DFT results

## NaPt3Al (P6/mmm)
PET-MAD-S 1.6 (machine-learned potential) results
heat of formation: -0.64 eV atom⁻¹

## Lu2BiAlO6 (I4/m)
TPSS results
remark: doubtful
orientationally averaged effective hole mass (harmonic average): 2.450 m_e